Simulation summary

clean Si(001)-2×1, reaction SiHCl3(g) → SiCl3* + H* (dissociative adsorption) at neighbouring atoms of two dimers in one row (bare Ge and bare Ge), 2.36 nm² cell by RPBE//r²SCAN+rVV10 (remark: not checked against measurements; a state with two lone dangling bonds may have a lower, spin-polarized form) -> reaction energy (from the separated reactants to the product) -0.55 eV
Si(100) 2×1 with both atoms of every dimer bearing one Cl, etch step (*Si)2(*SiCl)GeCl → the surface without it + GeCl2(g) (GeCl2 leaving, with its neighbour's Cl; Ge in place of the reacting Si atom), cell area 1.18 nm² by RPBE//r²SCAN+rVV10 (remark: r2SCAN+rVV10 missed its lab check on desorption; for the first to leave a perfect terrace; other bonds change too) -> reaction energy (to the separated products) 3.37 eV
reaction Ru(chd)(CO)* → Ru(CO)* + chd* on Ru(10-11), chd: 1,3-cyclohexadiene by optB88-vdW//rev-vdW-DF2 (remark: this method puts whole depositions too far uphill) -> reaction energy (each species adsorbed separately) 0.07 eV
a-SiO2 with a surface OH coverage of 4.1 per nm², reaction SiMe2(nBu)(NMe2) → SiC8H21N(H)* (in which the surface's O-H bond parts, with what it took from the surface in brackets; SiMe2(nBu)(NMe2) = butyl(dimethylamino)dimethylsilane), supercell area of 1.45 nm² by rev-vdW-DF2//r²SCAN+rVV10 (remark: not checked against measurements; one patch of a glass that a learned potential made; the slab has a lower form) -> reaction energy (from the separated reactants to the adsorbed products) -1.49 eV
a-Si3N4 with 4.3 NH2/nm² and 4.3 NH/nm², reaction [C5H7O2]* + Ru(cymene)(chd) → [C5H7O2]Ru(cymene)* + chd (Ru(cymene)(chd) = (1,3-cyclohexadiene)(p-cymene)ruthenium) at a full inhibitor layer of acetylacetone (enol) (bound by Hacac + NH2* → C5H7O2* + NH3; 3.4 per nm²), less one molecule per cell,, supercell area of 1.16 nm² by HSE06-D3(BJ)//r²SCAN+rVV10 (remark: not checked against measurements; a spectator ligand has slipped on or left its metal; its edge-sharing tetrahedra may be unusually reactive; one patch of a glass that a learned potential made; the slab has a lower form) -> reaction energy (from the separated reactants to the separated products) 2.26 eV
transfer of one H atom from adsorbed cyclo[CH2CHCHCHCHCH] to the Rh(111) surface to leave adsorbed C6H6 by r²SCAN+rVV10//rev-vdW-DF2 (remark: not checked against measurements; the slab's lower magnetic state isn't used) -> reaction energy (each species adsorbed separately) -0.66 eV
elementary step CH3O* + * → HCHO* + H* on NiSi2(111) with Si termination by r²SCAN+rVV10//rev-vdW-DF2 (remark: not checked against measurements) -> reaction energy (each species adsorbed separately) 0.74 eV
CHCHCC* → C2H2* + C2* on Mo(111) by r²SCAN+rVV10//rev-vdW-DF2 (remark: not checked against measurements) -> reaction energy (each species adsorbed separately) -0.75 eV
the reaction Ni(tmeda)Cl2* + Al(CH3)2* → Ni(tmeda)Cl* + Al(CH3)2Cl* on Al/Ni-terminated NiAl(110), tmeda: tetramethylethylenediamine by optB88-vdW//rev-vdW-DF2 (remark: this method puts whole depositions too far uphill) -> reaction energy (each species adsorbed separately) -1.15 eV
elementary step Ta(C2H5)Br4* + * → Ta(C2H4)Br4* + H* on Al3Ta(110) with Al termination by r²SCAN+rVV10//rev-vdW-DF2 (remark: this method puts whole depositions too far uphill) -> reaction energy (each species adsorbed separately) 0.49 eV
reaction Ti(CH3NCH2)(N(CH3)2)Cl2* → Ti(N(CH3)2)Cl2* + CH3NCH2* on Si-terminated C54-TiSi2(111) by optB88-vdW//rev-vdW-DF2 (remark: this method puts whole depositions too far uphill) -> reaction energy (each species adsorbed separately) -0.40 eV
adsorbed MoOCl4 + adsorbed H → adsorbed MoOCl3 + adsorbed HCl on Si-terminated tetragonal MoSi2(112) by optB88-vdW//rev-vdW-DF2 (remark: this method puts whole depositions too far uphill; the surface itself rearranges) -> reaction energy (each species adsorbed separately) 0.52 eV